DFT results

Ti2Co2In in P4/mbm, (100) surface, 10.5 Å film; DFT-HSE06; theoretical bandgap energy 0.00 eV